Simulation summary

According to PBEsol, TaW2Ge in P4/nmm has a formation energy of -0.09 eV/atom. According to r2SCAN, monoclinic Al2Si2O7 in C2/m, monoclinic has a formation energy of -3.08 eV/atom. As measured, Al2Si2O7 (phase not stated) has a formation enthalpy of -767.5 kcal/mol (298 K). At the r2SCAN level, monoclinic AgGaGe2O6 in C2/c, monoclinic shows a formation energy of -1.61 eV/atom. According to r2SCAN, cubic intermetallic ZrNi4Sn in F-43m, cubic has a formation energy of -0.36 eV/atom. According to r2SCAN, tetragonal intermetallic VNi5Zn2 in I4/mmm, tetragonal has a formation energy of -0.23 eV/atom. At the r2SCAN level, TiRuO4 in Cmmm shows a formation energy of -2.20 eV/atom. At the r2SCAN level, orthorhombic cesium copper niobium telluride Cs2CuNbTe4 in Fddd, orthorhombic shows a formation energy of -0.84 eV/atom. According to r²SCAN+U+rVV10, monoclinic La2Cu(SeO3)4 in P21/c, monoclinic has a formation energy of -1.81 eV/atom. At the r2SCAN level, triclinic intermetallic MnSn3 in P-1, triclinic shows a formation energy of 0.10 eV/atom. At the r²SCAN+rVV10 level, trigonal titanium nitride Ti16N17 in P-3m1, trigonal shows a formation energy of -1.90 eV/atom. According to r²SCAN+rVV10, monoclinic terbium rhodium oxide TbRhO3 in P21/m, monoclinic has a formation energy of -2.50 eV/atom. According to vdW-DF3-opt2, massicot (lead monoxide) has a formation energy of -1.21 eV/atom. Measurements on PbO (Pbcm) find a formation enthalpy of -215.33 kJ/mol, or -1.1159 eV/atom (β, yellow, orthorhombic, 298.15 K).